First-principles data

crystal  symmetry  system  functional  remark  result
Al4N3P  P3m1  on the lattice of Ga4N3P  PBEsol  -  electronic DOS in a window of about ±0.2 eV centered on the Fermi energy 0.060 states/eV per atom
tetragonal Ga$_2$SbS$_4$  I4/m, no. 87  +2.4% biaxial strain in the (001) plane  PBEsol  doubtful: a missing or small moment may come from starting with too little spin, or none  electronic DOS in a window of about ±0.2 eV centered on the Fermi energy 0.629 states/eV per atom
cubic NbV$_3$C$_4$  Pm$\bar{3}$m, no. 221  -  r2SCAN-L  -  electronic DOS in a window of about ±0.2 eV centered on the Fermi energy 0.575 states/eV per atom
tetragonal NbF$_4$  I4/mmm, no. 139  -  vdW-DF2  -  electronic DOS in a window of about ±0.2 eV centered on the Fermi energy 0.596 states/eV per atom
hexagonal YRuAl  P$\bar{6}$m2, no. 187  -  HSE06  -  electronic DOS in a window of about ±0.2 eV centered on the Fermi energy 0.504 states/eV per atom; average band velocity magnitude at E$_F$ 6.006 10⁵ m/s
cubic Ti$_3$Rh  Fm$\bar{3}$m, no. 225  -  HSE06  not the ground state; doubtful: the cells may be in different spin or electronic states, so their differences needn't come from the stated change  electronic DOS in a window of about ±0.2 eV centered on the Fermi energy 0.312 states/eV per atom
BaPdSi3  I4mm  -  optB88-vdW  -  electronic DOS in a window of about ±0.2 eV centered on the Fermi energy 0.401 states/eV per atom
Sc2PBi  P63/mmc  at 0.5 GPa  r²SCAN  -  electronic DOS in a window of about ±0.2 eV centered on the Fermi energy 0.433 states/eV per atom
cubic NbWV$_4$  F$\bar{4}$3m, no. 216  -  HSE06  -  electronic DOS in a window of about ±0.2 eV centered on the Fermi energy 0.209 states/eV per atom; Voigt–Reuss–Hill shear modulus 91.25 GPa; Hill Young's modulus E$_H$ 243.2 GPa; stiffness matrix element C11 361.6 GPa; stiffness matrix element C12 181.6 GPa; stiffness matrix element C44 92.12 GPa
Sb3Se2  R-3m  -3.6% biaxial strain in the (0001) plane  PBEsol+SOC  -  electronic DOS in a window of about ±0.2 eV centered on the Fermi energy 0.474 states/eV per atom; ⟨σ$_∥$⟩ (tension positive) -2.450 GPa
tetragonal YScSn  P4/nmm, no. 129  -  PBEsol  -  electronic DOS in a window of about ±0.2 eV centered on the Fermi energy 1.037 states/eV per atom; Voigt–Reuss–Hill shear modulus 39.52 GPa; Hill Young's modulus E$_H$ 99.69 GPa; stiffness matrix element C11 98.79 GPa; stiffness matrix element C12 63.58 GPa; stiffness matrix element C13 36.32 GPa
hexagonal LaZrSi$_3$  P6$_3$/mmc, no. 194  -  LDA  -  electronic DOS in a window of about ±0.2 eV centered on the Fermi energy 0.246 states/eV per atom